- RuTi5 (space group P4/mmm), (110)-oriented surface, 4.3-Å-thick slab: r2SCAN mean density of states in a window of roughly ±0.2 eV centred on EF 1.163 states/eV per atom